formula  symmetry  case  method  result  measured
gaspéite (nickel carbonate)  -  -  PBE  a-axis length 4.634 Å; c 14.90 Å; mass per unit volume 4.266 g/cm³; average nearest-neighbor distance 1.455 Å  a = 4.598, c = 14.723 Å (calcite type, 299 K, X-ray diffraction), density 4.388 g/cm³ (gaspeite)
titanium platinum nickel silicide (TiPt<sub>2</sub>NiSi<sub>4</sub>)  No. 6  -  PBE  a-axis length 5.511 Å; cell length b 3.507 Å; c 6.124 Å; mass per unit volume 8.546 g/cm³; average nearest-neighbor distance 2.428 Å; conventional unit cell angle β 90.82 deg  -
magnesium zinc selenide (MgZnSe<sub>2</sub>)  No. 8  -1.6% biaxial strain in the (100) plane  r²SCAN  a-axis length 7.227 Å; cell length b 12.12 Å; c 6.587 Å; mass per unit volume 4.275 g/cm³; average nearest-neighbor distance 2.469 Å; min. Zn–1NN distance 2.433 Å  -
gallium aluminum arsenide (GaAlAs<sub>2</sub>)  No. 1  -  PBEsol  a-axis length 4.011 Å; cell length b 6.944 Å; c 7.724 Å; mass per unit volume 4.452 g/cm³; average nearest-neighbor distance 2.458 Å  -
GeSiO<sub>4</sub>  No. 5  -  PBE  a-axis length 5.169 Å; cell length b 8.802 Å; c 8.530 Å; mass per unit volume 2.823 g/cm³; average nearest-neighbor distance 1.665 Å; conventional unit cell angle β 92.81 deg  -
Rh3Cu3Al2  R-3m  -  PBE  a-axis length 4.256 Å; c 20.87 Å; mass per unit volume 8.419 g/cm³; average nearest-neighbor distance 2.531 Å  -
ScLaSi<sub>2</sub>O<sub>7</sub>  No. 5  +0.8% biaxial strain in the (010) plane  r²SCAN  a-axis length 6.997 Å; cell length b 8.733 Å; c 4.713 Å; mass per unit volume 4.126 g/cm³; average nearest-neighbor distance 1.738 Å; min. O–1NN distance 1.618 Å  -
GeSiN2O  P21  +1.5% biaxial strain in the (010) plane  PBEsol  a-axis length 5.453 Å; cell length b 4.969 Å; c 5.469 Å; mass per unit volume 3.632 g/cm³; average nearest-neighbor distance 1.704 Å; min. Si–1NN distance 1.640 Å  -
iridium platinum nickel silicide (IrPt<sub>2</sub>NiSi<sub>4</sub>)  No. 6  +1.5% biaxial strain in the (100) plane  LDA  a-axis length 5.289 Å; cell length b 3.537 Å; c 5.973 Å; mass per unit volume 11.20 g/cm³; average nearest-neighbor distance 2.370 Å; min. Ni–1NN distance 2.353 Å  -
iridium nickel silicide (IrNiSi<sub>2</sub>)  No. 31  +3% biaxial strain in the (001) plane  PBE  a-axis length 3.581 Å; cell length b 5.424 Å; c 5.762 Å; mass per unit volume 9.114 g/cm³; average nearest-neighbor distance 2.383 Å; min. Si–1NN distance 2.382 Å  -
Pt<sub>2</sub>GeSi  No. 31  +1.5% biaxial strain in the (001) plane  PBE  a-axis length 3.710 Å; cell length b 5.891 Å; c 5.987 Å; mass per unit volume 12.46 g/cm³; average nearest-neighbor distance 2.485 Å; min. Si–1NN distance 2.439 Å  -
CdI2-type titanium ditelluride  -  -  PBE+D3(BJ)  a-axis length 3.696 Å; c 6.370 Å; mass per unit volume 6.677 g/cm³; average nearest-neighbor distance 2.748 Å; min. Ti–1NN distance 2.748 Å; distance from Ti to its farthest first-shell neighbor 2.748 Å  a = 3.766, c = 6.491 Å (octahedral coordination), density 6.34 g/cm³ (hexagonal)
niobium tungsten molybdenum sulfide (NbW<sub>2</sub>MoS<sub>8</sub>)  No. 25  +1% biaxial strain in the (010) plane  r2SCAN+D3(BJ)  a-axis length 3.245 Å; cell length b 12.16 Å; c 5.623 Å; mass per unit volume 6.083 g/cm³; average nearest-neighbor distance 2.418 Å; min. S–1NN distance 2.409 Å  -
hafnium zirconium oxide (Hf<sub>3</sub>ZrO<sub>8</sub>)  No. 1  -  r²SCAN  a-axis length 5.026 Å; cell length b 5.053 Å; c 5.238 Å; mass per unit volume 9.421 g/cm³; average nearest-neighbor distance 2.057 Å; min. Hf–1NN distance 2.022 Å  -
chromium selenide (Cr<sub>5</sub>Se<sub>8</sub>)  No. 164  at 2 GPa  PBE  a-axis length 7.215 Å; c 5.589 Å; mass per unit volume 5.877 g/cm³; average nearest-neighbor distance 2.500 Å; average Se-site bond length (first coordination sphere) 2.509 Å  -
CoPd  C2/m  -0.5% biaxial strain in the (100) plane  PBE  a-axis length 8.983 Å; cell length b 2.668 Å; c 4.548 Å; mass per unit volume 10.36 g/cm³; average nearest-neighbor distance 2.533 Å; min. Co–1NN distance 2.459 Å  -